Within GGA-PBEsol, B2 ErZn in Pm-3m (remark: not the ground state) is found to have a mass density of 8.962 g/cc, an average nearest-neighbour interatomic distance of 3.036 Å, an a-axis length of 3.506 Å and a ⟨d⟩ from the Er site to its 8 NNs of 3.036 Å. In the lab, it shows a = 3.531 Å (CsCl type).